First-principles data

a mean-field microkinetic model on optB88-vdW//rev-vdW-DF2 (worse than guessing on published processes) gives Ir thermal ALD on Ir(111) with IrCl3 as the precursor and SiH4 as the co-reactant (doses: 10 Pa for 2 s then 100 Pa for 10 s, with 5 s purges) (remark: this model missed its lab check; some by-products' volatility is assumed; self-limited growth) a net Ir gain per ALD cycle at a substrate temperature of 200 °C of 18 atoms/nm².